{"formula": "Be3HgS4", "sg": "P-43m", "xc": "vdW-DF3-opt2", "enthalpy of mixing ΔH_mix from the F-43m end members BeS and HgS [meV atom⁻¹]": 108.6}
{"formula": "BeHgS2", "sg": "P-4m2", "xc": "vdW-DF3-opt2", "remark": "doubtful: the cell and its end members may not have kept one structure", "enthalpy of mixing ΔH_mix from the F-43m end members BeS and HgS [meV atom⁻¹]": 82.75}